Crystal; Symmetry; Case; Functional; Remark; Result
3C-carborundum; No. 216; carbon divacancy, 3C polytype, charge +1, spin 1/2, about Cs symmetry, nucleus: C with 4 Si at 1.87 to 1.90 Å, 1.87 Å from the atom with the most spin, mean of 2 alike, the higher in isotropic coupling's size of 2 such; r²SCAN on HSE06 geometries; -; net spin on the atom (in its Voronoi cell) 0.057 electrons
elemental silicon; -; Al-vacancy complex, charge -1, spin 1, about D3d symmetry, nucleus: Si with 3 Si at 2.35 to 2.41 Å and 1 Al at 2.76 Å, with the most spin, mean of 6 alike; DFT-HSE06; the ground state is unsure; "net spin on the atom (in its Voronoi cell) 0.184 electrons; net s spin on the atom (in its PAW sphere) 0.021 electrons; net p spin on the atom (in its PAW sphere) 0.067 electrons"
alpha-quartz silicon dioxide; No. 154; Zn-on-Si substitution, charge -1, spin 1/2, about C2 symmetry, nucleus: Si with 4 O at 1.60 to 1.61 Å, 4.1 Å from the atom with the most spin, mean of 2 alike; r²SCAN on HSE06 geometries; -; net spin on the atom (in its Voronoi cell) 0.001 electrons
beta-Si3N4; P63/m; interstitial Au, charge -2, spin 1/2, about Cs symmetry, nucleus: Si with 4 N at 1.69 to 1.75 Å, 3.17 Å from the atom with the most spin, mean of 2 alike; r²SCAN on HSE06 geometries; this charge is never the stable one; net spin on the atom (in its Voronoi cell) 0.015 electrons
zinc-blende SiGe; -; F interstitial, an ordered alloy, charge 0, spin 1/2, about Cs symmetry, nucleus: Ge with 4 Si at 2.38 to 2.41 Å, 3.26 Å from the atom with the most spin; DD-PBE0 on HSE06 geometries; this charge is never the stable one; net spin on the atom (in its Voronoi cell) 0.017 electrons
HfZrO4; Pc; Al on Zr's site, polar orthorhombic phase, Hf and Zr in alternate (001) planes, charge 0, spin 1/2, about C1 symmetry, nucleus: Hf with 7 O at 2.01 to 2.35 Å, 2.35 Å from the atom with the most spin; PBEsol on HSE06 geometries; a lower, rearranged state exists; net spin on the atom (in its Voronoi cell) -0.006 electrons
m-hafnium dioxide; -; H interstitial next to a N-on-O substitution, charge +1, spin 1/2, on the O site with 3 Hf at a mean 2.08 Å, about C1 symmetry, nucleus: Hf with 6 O at 2.05 to 2.24 Å and 1 N at 2.17 Å, 2.17 Å from the atom with the most spin; r²SCAN on HSE06 geometries; this charge is never the stable one; net spin on the atom (in its Voronoi cell) -0.011 electrons